BaSrCdAs2 [P3m1] (on the lattice of BaSrZnAs2) was studied in GGA-PBEsol, where its average distance from each atom to its closest neighbor equals 2.868 angstrom and its average nearest-neighbor distance at the 3-coordinate Cd site equals 2.586 angstrom. Within rVV10, WS2 [P6_3/mmc] (fixed WSe2 cell) is found to have an average distance from each atom to its closest neighbor of 2.475 angstrom and an average nearest-neighbor distance at the 3-coordinate S site of 2.475 angstrom. Within GGA-PBEsol, HfCoGa [P-62m] ((10-10) biaxial strain, ε_∥ = -4.5%, ε_⊥ = 0) is found to have an average distance from each atom to its closest neighbor of 2.436 angstrom, a shortest Hf nearest-neighbour distance of 2.524 angstrom and a distance from hafnium to the furthest atom in its first coordination sphere of 2.854 angstrom. Within GGA-PBE, epsilon-FeSi (+2.4% strain along [001], no Poisson relaxation) is found to have an average distance from each atom to its closest neighbor of 2.290 angstrom, a shortest Fe nearest-neighbour distance of 2.290 angstrom and a distance from iron to the furthest atom in its first coordination sphere of 2.765 angstrom. chalcopyrite CuGaSe2 [I-42d] (+1% uniaxial strain along [110], other dimensions held) was studied in GGA-PBEsol, where its average distance from each atom to its closest neighbor equals 2.400 angstrom, its shortest Ga nearest-neighbour distance equals 2.438 angstrom and its distance from gallium to the furthest atom in its first coordination sphere equals 2.444 angstrom. Within GGA-PBEsol, TeO3 [R-3c] ([0001]–[11-20] shear strain: +1.12%) is found to have an average distance from each atom to its closest neighbor of 1.932 angstrom, a shortest O nearest-neighbour distance of 1.929 angstrom and a distance from oxygen to the furthest atom in its first coordination sphere of 1.939 angstrom. Within GGA-PBEsol, Ga3SbN4 [P3m1] (fixed Ga3AlN4 cell) is found to have an average distance from each atom to its closest neighbor of 1.906 angstrom and an average nearest-neighbor distance at the 4-coordinate Sb site of 2.161 angstrom. Within GGA-PBE, cubic perovskite LaAlO3 (+3% strain along [001], no Poisson relaxation) is found to have an average distance from each atom to its closest neighbor of 2.075 angstrom, a shortest Al nearest-neighbour distance of 1.905 angstrom and a distance from aluminum to the furthest atom in its first coordination sphere of 1.962 angstrom. Within GGA-PBEsol, BaTiO3 [Pm-3m] (fixed PbTiO3 cell) is found to have an average distance from each atom to its closest neighbor of 2.124 angstrom and an average nearest-neighbor distance at the 12-coordinate Ba site of 2.774 angstrom. Ag2Cu3Se4 [P-43m] ((001) biaxial strain, ε_∥ = +1.6%, ε_⊥ = 0) was studied in GGA-PBEsol, where its average distance from each atom to its closest neighbor equals 2.512 angstrom, its shortest Se nearest-neighbour distance equals 2.510 angstrom and its distance from selenium to the furthest atom in its first coordination sphere equals 2.514 angstrom. PtAgCu2 [C2/m] (fixed PtNiCu2 cell) was studied in GGA-PBEsol, where its average distance from each atom to its closest neighbor equals 2.550 angstrom and its average nearest-neighbor distance at the 12-coordinate Ag site equals 2.583 angstrom. SrSnO3 [P4/mbm] ((001) biaxial strain, ε_∥ = +1.6%, ε_⊥ = 0) was studied in GGA-PBE, where its average distance from each atom to its closest neighbor equals 2.210 angstrom, its shortest Sr nearest-neighbour distance equals 2.656 angstrom and its distance from strontium to the furthest atom in its first coordination sphere equals 2.918 angstrom. Li4AsH [I41/a] (-2.25% uniaxial strain along [001], other dimensions held) was studied in GGA-PBEsol, where its average distance from each atom to its closest neighbor equals 1.962 angstrom, its shortest H nearest-neighbour distance equals 1.852 angstrom and its distance from hydrogen to the furthest atom in its first coordination sphere equals 1.852 angstrom. HfTiGe2 [Amm2] ([001]–[100] shear strain: +3%) was studied in GGA-PBEsol, where its average distance from each atom to its closest neighbor equals 2.632 angstrom, its shortest Ti nearest-neighbour distance equals 2.598 angstrom and its distance from titanium to the furthest atom in its first coordination sphere equals 3.107 angstrom. Ta2O5 [Pmmn] (+1.5% strain along [001], no Poisson relaxation) was studied in GGA-PBEsol, where its average distance from each atom to its closest neighbor equals 1.906 angstrom, its shortest Ta nearest-neighbour distance equals 1.862 angstrom and its distance from tantalum to the furthest atom in its first coordination sphere equals 2.195 angstrom. Sr4PtO6 [R-3c] (+2% uniaxial strain along [1-100], other dimensions held) was studied in GGA-PBEsol, where its average distance from each atom to its closest neighbor equals 2.244 angstrom, its shortest Sr nearest-neighbour distance equals 2.454 angstrom and its distance from strontium to the furthest atom in its first coordination sphere equals 2.819 angstrom. orthorhombic YBa2Cu3O7 ([010]–[100] shear strain: +0.75%) was studied in r2SCAN meta-GGA, where its average distance from each atom to its closest neighbor equals 2.071 angstrom, its shortest Cu nearest-neighbour distance equals 1.851 angstrom and its distance from copper to the furthest atom in its first coordination sphere equals 2.274 angstrom. Within r2SCAN+rVV10, WMo3S3Te5 [Cm] (+1.2% shear strain between [010] and [001]) is found to have an average distance from each atom to its closest neighbor of 2.530 angstrom, a shortest W nearest-neighbour distance of 2.381 angstrom and a distance from tungsten to the furthest atom in its first coordination sphere of 2.381 angstrom. ZrSi2O6 [C222] (fixed TiSi2O6 cell) was studied in GGA-PBEsol, where its average distance from each atom to its closest neighbor equals 1.635 angstrom and its average nearest-neighbor distance at the 4-coordinate Zr site equals 1.924 angstrom. SnSi7C8 [Cm] (-4.5% strain along [001], no Poisson relaxation) was studied in GGA-PBE, where its average distance from each atom to its closest neighbor equals 1.872 angstrom, its shortest Si nearest-neighbour distance equals 1.799 angstrom and its distance from silicon to the furthest atom in its first coordination sphere equals 1.961 angstrom. Within GGA-PBE, CoAgAl [I4mm] (+1.6% strain along [001], no Poisson relaxation) is found to have an average distance from each atom to its closest neighbor of 2.528 angstrom, a shortest Al nearest-neighbour distance of 2.403 angstrom and a distance from aluminum to the furthest atom in its first coordination sphere of 2.403 angstrom. Within PBE+D3(BJ), Mo3ReS8 [Pmm2] (-4.5% biaxial strain in the (010) plane, other dimensions held) is found to have an average distance from each atom to its closest neighbor of 2.373 angstrom, a shortest Mo nearest-neighbour distance of 2.370 angstrom and a distance from molybdenum to the furthest atom in its first coordination sphere of 2.401 angstrom. Within GGA-PBE, a sheet of Ti2Se3S3 is found to have an average distance from each atom to its closest neighbor of 2.370 angstrom, a vertical distance between the top and bottom atoms of 5.948 angstrom, a cell length a of 3.498 angstrom, a unit cell dimension b of 5.208 angstrom and an average nearest-neighbor distance at the 8-coordinate Ti site of 2.613 angstrom. Within GGA-PBE, BaNi2GeSn [I4mm] (+3% uniaxial strain along [110], other dimensions held) is found to have an average distance from each atom to its closest neighbor of 2.642 angstrom, a shortest Ba nearest-neighbour distance of 3.496 angstrom and a distance from barium to the furthest atom in its first coordination sphere of 4.467 angstrom. KScZr2O6 [P4/mmm] (fixed KScTi2O6 cell) was studied in GGA-PBE, where its average distance from each atom to its closest neighbor equals 2.077 angstrom and its average nearest-neighbor distance at the 6-coordinate Zr site equals 1.959 angstrom. Within GGA-PBEsol, Cd4S2SeTe [P3m1] ([0001]–[1-100] shear strain: +2.4%) is found to have an average distance from each atom to its closest neighbor of 2.576 angstrom, a shortest Se nearest-neighbour distance of 2.627 angstrom and a distance from selenium to the furthest atom in its first coordination sphere of 2.645 angstrom. Lu2AsBi [R-3m] (fixed Lu2PBi cell) was studied in GGA-PBEsol, where its average distance from each atom to its closest neighbor equals 2.840 angstrom and its average nearest-neighbor distance at the 6-coordinate As site equals 2.785 angstrom. Within GGA-PBE, a 2D slab of TiSe2 (fixed SnSe2 cell) is found to have an average distance from each atom to its closest neighbor of 2.638 angstrom, a vertical distance between the top and bottom atoms of 2.806 angstrom and an average nearest-neighbor distance at the 6-coordinate Ti site of 2.638 angstrom. HfZr4N5 [C2/m] ([010]–[100] shear strain: +1.5%) was studied in GGA-PBE, where its average distance from each atom to its closest neighbor equals 2.261 angstrom, its shortest Hf nearest-neighbour distance equals 2.241 angstrom and its distance from hafnium to the furthest atom in its first coordination sphere equals 2.270 angstrom. Within GGA-PBEsol, a 2D slab of Hg3AsSe4I (both in-plane lattice constants changed by +2%) is found to have an average distance from each atom to its closest neighbor of 2.562 angstrom, a vertical distance between the top and bottom atoms of 3.426 angstrom, a shortest I nearest-neighbour distance of 3.055 angstrom and a distance from iodine to the furthest atom in its first coordination sphere of 3.055 angstrom. Within GGA-PBEsol, BaSrZr2O6 [Pmm2] (-3% strain along [100], no Poisson relaxation) is found to have an average distance from each atom to its closest neighbor of 2.180 angstrom, a shortest Sr nearest-neighbour distance of 2.679 angstrom and a distance from strontium to the furthest atom in its first coordination sphere of 3.180 angstrom. Al4P3Sb [R3m] (+2% uniaxial strain along [0001], other dimensions held) was studied in GGA-PBE, where its average distance from each atom to its closest neighbor equals 2.440 angstrom, its shortest Al nearest-neighbour distance equals 2.409 angstrom and its distance from aluminum to the furthest atom in its first coordination sphere equals 2.712 angstrom.